Computed values

- CrSbSe₄ (C2/m, no. 12), for T = 300 K: r²SCAN+rVV10 median speed of the phonons responsible for heat conduction along the hardest heat-flow direction 1.3 km/s, median lifetime of heat-carrying phonons along the direction of lowest thermal conductivity 66 ps
- AgRu(PO₄)₂ (C2/m, no. 12), for T = 600 K: r2SCAN median speed of the phonons responsible for heat conduction along the hardest heat-flow direction 1.3 km/s, median lifetime of heat-carrying phonons along the direction of lowest thermal conductivity 1.1 ps
- YCl₃ (C2/m, no. 12), for T = 300 K: r²SCAN+rVV10 median phonon group velocity (heat-carrying modes, κ_max direction) 1.4 km/s, τ_median of heat carriers along the axis of largest κ 5.1 ps
- NiAu₂F₈ (P2₁/c, no. 14), for T = 600 K: r²SCAN+U median speed of the phonons responsible for heat conduction along the hardest heat-flow direction 0.94 km/s, median lifetime of heat-carrying phonons along the direction of lowest thermal conductivity 3.9 ps
- SrCr₄Se₈ (R3̄m, no. 166), for T = 300 K: r²SCAN+rVV10 median speed of the phonons responsible for heat conduction along the hardest heat-flow direction 1.1 km/s, median lifetime of heat-carrying phonons along the direction of lowest thermal conductivity 26 ps
- Ca₂PdO₄ (Pbam, no. 55), for T = 300 K: r2SCAN median phonon group velocity (heat-carrying modes, κ_max direction) 3.2 km/s, τ_median of heat carriers along the axis of largest κ 7.1 ps
- Ni2P2Se3S3 (P1), at 300 K: r²SCAN+rVV10 median phonon group velocity (heat-carrying modes, κ_max direction) 2.9 km/s, τ_median of heat carriers along the axis of largest κ 21 ps
- YScO₂Se (P2₁/m, no. 11), for T = 300 K: r2SCAN median speed of the phonons responsible for heat conduction along the hardest heat-flow direction 2.0 km/s, median lifetime of heat-carrying phonons along the direction of lowest thermal conductivity 14 ps
- beta-GaS (P63/mmc), at 300 K: r²SCAN+rVV10 median phonon group velocity (heat-carrying modes, κ_max direction) 2.2 km/s, τ_median of heat carriers along the axis of largest κ 44 ps
- Gd₂SnI₂ (P3̄m1, no. 164), for T = 300 K: r²SCAN+rVV10 median speed of the phonons responsible for heat conduction along the hardest heat-flow direction 0.70 km/s, median lifetime of heat-carrying phonons along the direction of lowest thermal conductivity 60 ps
- RbBe2PH2 (Cmcm), at 600 K: r2SCAN median speed of the phonons responsible for heat conduction along the hardest heat-flow direction 1.9 km/s, median lifetime of heat-carrying phonons along the direction of lowest thermal conductivity 10 ps
- HfTe₃ (P2₁/m, no. 11), for T = 300 K: r²SCAN+rVV10 median speed of the phonons responsible for heat conduction along the hardest heat-flow direction 0.99 km/s, median lifetime of heat-carrying phonons along the direction of lowest thermal conductivity 74 ps